Calculated properties

Compound	Space group	Case	Functional	Remark	Result
amorphous Ta2O5 with 4.7 OH/nm²	-	reaction [C2H3O2]H* + Hf(NMe2)4 → [C2H3O2]Hf(NMe2)3* + HNMe2 (Hf(NMe2)4 = tetrakis(dimethylamido)hafnium) at a full inhibitor layer of acetic acid (bound by AcOH + OH* → C2H3O2* + H2O; 3.9 per nm²), less one molecule per cell,, lateral cell area: 1.27 nm²	r2SCAN+rVV10	not checked against measurements; one patch of a glass that a learned potential made; the slab has a lower form	saddle-point energy relative to the isolated reactants -1.26 eV; ETS − EIS, with the adsorbed state as initial state (IS) 0.27 eV; energy of the adsorbed products relative to the separated reactants -2.99 eV; overall reaction energy, separated reactants to separated products -2.17 eV
Ir	Fm-3m	freestanding 3.11 nm (111) film, thickness: 14 atomic layers, top-side adsorbate: ordered H at 7.8 atoms/nm², temperature: 300 K, transport direction: [10-1]	PBEsol on rescaled r2SCAN geometries	not checked against measurements	ballistic conductance per unit width at E − EF = -0.2 eV 58.5 G₀/nm; ballistic conductance per unit width at E − EF = -0.1 eV 58.3 G₀/nm; ballistic conductance per unit width at E − EF = +0.1 eV 60.2 G₀/nm; ballistic conductance per unit width at E − EF = +0.2 eV 58.6 G₀/nm
CH3CH2CH adsorbed on Si-terminated HfSi(210) (axes b < c < a)	-	-	rev-vdW-DF2	-	d(C_ads–Si_surf), shortest 1.91 angstrom; d(C_ads–Hf_surf), shortest 2.33 angstrom; d(H_ads–Hf_surf), shortest 2.15 angstrom; longest C–H bond in the adsorbed species 1.15 angstrom; adsorbate C–C bond length 1.53 angstrom
ZB InP	-	In-site Zr, +1 charge state, excluding phonon scattering by free carriers	r2SCAN + T-matrix and Boltzmann transport	this method missed its lab check on dopants that give free carriers; the defect's scattering is probably a little low	defect concentration nd that lowers κL by 10% at 300 K 6.1e+18 cm^-3; defect concentration nd that lowers κL by 50% at 300 K 8.7e+19 cm^-3
gas-phase dissociative electron attachment e⁻ + SnMe(OMe) → Sn(OMe)⁻ + CH3	-	-	CCSD(T)//ωB97X-D3(BJ)	not checked against measurements	0 K thermochemical limit for the reaction 1.53 eV
an isolated pair of neutral He and Re atoms	-	lowest electronic state found, relative to the separate atoms	scalar-relativistic LDA	not checked against measurements	interatomic potential at 0.1 Å 9244.3 eV; interatomic potential at 0.125 Å 6317.3 eV; interatomic potential at 0.15 Å 4512.8 eV; interatomic potential at 0.2 Å 2500.4 eV; interatomic potential at 0.25 Å 1517.4 eV; interatomic potential at 0.3 Å 991.0 eV
gaseous LiF	-	-	PBE0-D3(BJ)	-	Li-F internuclear separation (center-ligand) 1.568 angstrom; IAO charge on the central Li 0.95 e; Bader charge of the central Li atom 0.92 e
product complex of the gas-phase protolysis Rh(acac)(cod) + N2H4 → Rh(NH2NH)(cod) + Hacac	-	singlet; Hacac: acetylacetone (enol), acac: acetylacetonate, cod: 1,5-cyclooctadiene	ωB97M-V//ωB97X-D3(BJ)	not checked against measurements	enthalpy relative to the separated reactants at 298 K 65.3 kJ mol⁻¹
Cu at the Σ3 (112)[1-10] symmetric tilt grain boundary in fcc Al	-	most stable site, one solute atom per 0.78 nm²	r²SCAN	-	nearest Al neighbour distance from the Cu solute 2.61 angstrom; Bader charge on the Cu solute atom -1.21 e; Voronoi volume VV of solute Cu 14.6 Å³
amorphous ternary oxide containing indium and zinc in a mole ratio of 5 to 1	-	In atom (neighbours O at 2.05, 2.09, 2.15, 2.22 and 2.23 Å; nearest metal In at 3.13 Å; 3.96 Å from the defect) at an O vacancy (charge +1; the missing O was bonded to 2 In and 1 Zn; nearest metals In at 1.6 Å, Zn at 2.1 Å, In at 2.5 Å, In at 2.6 Å and Zn at 2.7 Å)	LAK on r2SCAN geometries	not checked against measurements; a learned potential made the glass; it may ionize in a larger cell; the isotropic part lacks core polarization; this form is never the stable one in HSE06	¹¹⁵In isotropic hyperfine coupling constant 79.0 MHz; ¹¹⁵In A-tensor principal value (smallest by absolute value) 76.0 MHz; principal ¹¹⁵In hyperfine coupling constant of intermediate magnitude 77.0 MHz; ¹¹⁵In HFCC (largest-magnitude principal component) 84.0 MHz
α-quartz SiO2	P3221	vacancy of O next to a vacancy of Si, net spin 0 μB at charge +2 and 1 μB at charge +1, in a metastable form at charge +2	HSE06	a lower electronic state was found; it has rearranged away from the named sites; one charge is never the lowest (negative U); an unsure charge correction	(2+/1+) CTL above the VBM 1.12 eV; (2+/1+) CTL below the CBM 6.70 eV
Mo(CH3NCH2)(N(CH3)2)3 adsorbed on Si-terminated Mo5Si3(110)	-	-	rev-vdW-DF2	-	q_Bader(ads) -0.98 e; work function change upon adsorption at one adsorbate per 1.68 nm² -1.39 eV; highest harmonic vibrational frequency of the adsorbate 3089 cm⁻¹